- bare W(110) surface, reaction Ru(EtCp)2 → C14H17Ru* + H* (by C-H scission; Ru(EtCp)2 = bis(ethylcyclopentadienyl)ruthenium) at a full inhibitor layer of trimethoxy(propyl)silane (bound by Si(nPr)(OMe)3 → SiC5H13O2* + CH2O* + ½ H2; 2.0 per nm²), less one molecule per cell,, 1.48 nm² supercell, gas pressure 10 Pa: transition-state theory on rev-vdW-DF2//r2SCAN+rVV10 (remark: not checked against measurements; the reference layer relaxed to a lower form; with estimated vibrations) log10 of the net rate per site in s⁻¹, ignoring competing reactions (150 °C) 4.2, log10 of the net rate per site in s⁻¹, ignoring competing reactions (250 °C) 4.1, log10 of the net rate per site in s⁻¹, ignoring competing reactions (350 °C) 4.1
- Cu$_2$O(100) slab with 5.6 bridge-bonded OH per nm² (native Cu oxide model), reaction Ru(tmm)(CO)3 → Ru(tmm)(CO)2* + CO (Ru(tmm)(CO)3 = tricarbonyl(trimethylenemethane)ruthenium) at a full inhibitor layer of bis(dimethylamino)dimethylsilane (bound by SiMe2(NMe2)2 + H* → SiC4H12N* + C2H7N; 1.4 per nm²), less one molecule per cell,, 1.43 nm² supercell, gas pressure 10 Pa: transition-state theory on r2SCAN+rVV10 (remark: not checked against measurements; an unconfirmed saddle; with estimated vibrations) log10 of the net rate per site in s⁻¹, ignoring competing reactions (150 °C) -6.9, log10 of the net rate per site in s⁻¹, ignoring competing reactions (250 °C) -5.7, log10 of the net rate per site in s⁻¹, ignoring competing reactions (350 °C) -4.9
- non-crystalline HfO$_2$ with 6.7 surface OH groups per square nanometer, reaction MoCl5 → MoCl4* + Cl* at a full inhibitor layer of acetylacetone (enol) (bound by Hacac + OH* → C5H7O2* + H2O; 3.3 per nm²), less one molecule per cell,, 1.19 nm² supercell, gas pressure 10 Pa: transition-state theory on r2SCAN+rVV10 (remark: not checked against measurements; from a constrained structure, not a true saddle; one patch of a glass that a learned potential made; other bonds change too; the product can fall back, so it assumes a further step that takes 1 s; the top may be a constrained point on the way into the layer; with estimated vibrations) log10 of the net rate per site in s⁻¹, ignoring competing reactions (250 °C) 1.3, log10 of the net rate per site in s⁻¹, ignoring competing reactions (400 °C) -0.6, log10 of the net rate per site in s⁻¹, ignoring competing reactions (550 °C) -3.0
- SiOCH model surface of methylated a-SiO$_2$ (2.8 Si-CH$_3$/nm², 1.4 OH/nm²), reaction [C2H3O2]* + Ru(C6H6)(chd) → [C2H3O2]Ru(C6H6)* + chd (Ru(C6H6)(chd) = (benzene)(1,3-cyclohexadiene)ruthenium) at a full inhibitor layer of acetic acid (bound by AcOH + OH* → C2H3O2* + H2O; 0.7 per nm²), 1.45 nm² supercell, gas pressure 10 Pa: transition-state theory on HSE06-D3(BJ)//r2SCAN+rVV10 (remark: not checked against measurements; from a constrained structure, not a true saddle; one patch of a glass that a learned potential made; the products lie above the transition state; the separated products may be too high; the slab may have a lower form; with estimated vibrations) log10 of the net rate per site in s⁻¹, ignoring competing reactions (150 °C) -35.2, log10 of the net rate per site in s⁻¹, ignoring competing reactions (250 °C) -28.4, log10 of the net rate per site in s⁻¹, ignoring competing reactions (350 °C) -24.1